Cd adatom on a free-standing 1T-SnS2 monolayer with a nearest-neighbour S divacancy across the layer, one vacancy in the top and one in the bottom face, activated state for permeation through the membrane by r2SCAN+rVV10 → sheet deformation energy 3.14 eV